First-principles data

1. chalcopyrite MgSiN2 (I-42d), (110) surface, 8.2 Å film: PBE electron affinity 2.83 eV
2. 2H-SiC (P63mc), (11-20) surface, 9.2 Å film, hydrogen-capped: HSE06@PBE electron affinity 1.88 eV
3. TiSn3S7Se, sheet: PBE electron affinity 5.95 eV
4. wurtzite ZnS (#186), (10-10)-oriented surface, 13.1 Å thick film: HSE06@PBE electron affinity 3.30 eV [experiment: ZnS (phase not stated): electron affinity 3.9 eV (300 K)]
5. Si<sub>3</sub>Ge<sub>2</sub>C<sub>3</sub> (#42), (110)-oriented surface, 4.7 Å thick film: PBEsol electron affinity 4.40 eV
6. AlAs, (110)-oriented surface, 10.0 Å thick film: r²SCAN+D3(BJ) electron affinity 4.45 eV [experiment: AlAs (F-43m): electron affinity 3.5 eV (approximate value)]
7. ordered In<sub>0.5</sub>Al<sub>0.5</sub>N (#26), (010)-oriented surface, 17.3 Å thick film: RPBE electron affinity 3.91 eV
8. MgCdCl4 (C2/m), sheet, 2 layers: PBE+D3 electron affinity 3.76 eV
9. Sn<sub>3</sub>SeS<sub>2</sub>O<sub>3</sub>, 2D form: HSE03 (remark: doubtful) electron affinity 4.30 eV
10. SnPt<sub>3</sub>S<sub>8</sub> (#164), 2D form, 1-layer-thick film: PBE+D3(BJ) electron affinity 4.83 eV
11. W<sub>2</sub>MoS<sub>5</sub>Se, neutral vacancy on the tungsten sublattice (VW) (next to 5 S and 1 Se) in a sheet, 27-atom supercell: PBE (remark: doubtful) electron affinity 5.44 eV
12. NaBiS2 (R-3m), (11-20) surface, 8.0 Å film: revPBE+D3(BJ) electron affinity 2.77 eV
13. Be<sub>2</sub>PI (#160), 2D form, 3-layer slab: LDA (remark: doubtful) electron affinity 5.31 eV
14. InTe (#194), 2D form, 2-layer slab: r²SCAN+rVV10 electron affinity 4.00 eV
15. NaSnP (#186), (11-20)-oriented surface, 9.8 Å thick film: PBE electron affinity 3.57 eV
16. SrH2, (001) film, about 14 Å thick: PBEsol electron affinity 1.32 eV
17. layered hexagonal AlN (P63/mmc), (10-10) surface, 11.5 Å film: PBE+D3 electron affinity 2.90 eV [experiment: AlN (P63mc): electron affinity 1.9 eV]
18. TlVO<sub>3</sub> (#57), (010)-oriented surface, 16.4 Å thick film: PBEsol electron affinity 4.26 eV
19. baddeleyite (ZrO<sub>2</sub>), (010)-oriented surface, 10.5 Å thick film: PBE electron affinity 1.66 eV [experiment: ZrO2 (phase not stated): electron affinity 2.07 eV]
20. BiSbSeTe<sub>2</sub> (#160), 2D form, 1-layer-thick film: HSE06@PBE (remark: doubtful) electron affinity 4.13 eV
21. Ga2SeS (R3m), sheet, 2 layers: r²SCAN+D3(BJ) (remark: doubtful) electron affinity 4.09 eV
22. GaS (R-3m), sheet, 3 layers: LDA electron affinity 4.32 eV
23. GeSi3 (R3m), (11-20) surface, 7.8 Å film, hydrogen-capped: HSE06 electron affinity 3.23 eV
24. ordered In<sub>0.5</sub>Ga<sub>0.5</sub>Se (#8), 2D form, 3-layer slab: HSE06@PBE (remark: doubtful) electron affinity 3.68 eV
25. Pb3S2Se (Immm), (010) surface, 12.0 Å film: r²SCAN+rVV10 electron affinity 3.10 eV
26. Sn3PbSe4, sheet: PBEsol (remark: doubtful) electron affinity 3.53 eV
27. cristobalite SiO<sub>2</sub> (#92), (100)-oriented surface, 10.0 Å thick film: SCAN electron affinity 5.11 eV [experiment: SiO2 (amorphous): electron affinity 0.9 eV (298 K)]
28. ordered Cd<sub>0.5</sub>Hg<sub>0.5</sub>Te, (11-20)-cut slab, around 9 Å thick, {110} surface in the parent cubic setting, substitutional S on the outermost Te sites: BLYP electron affinity 4.41 eV
29. vacancy-ordered double perovskite Cs<sub>2</sub>SnCl<sub>6</sub> (#225), (111)-oriented surface, 18.6 Å thick film: HSE06@PBE electron affinity 3.84 eV
30. BaBiO<sub>2</sub>Br (#107), (100)-oriented surface, 6.1 Å thick film: PBEsol electron affinity 3.18 eV
31. Hg3Se2Te (Imm2), (010) surface, 6.8 Å film: PBE electron affinity 4.62 eV
32. In<sub>3</sub>P<sub>2</sub>As (#44), (010)-oriented surface, 12.6 Å thick film: r²SCAN electron affinity 4.11 eV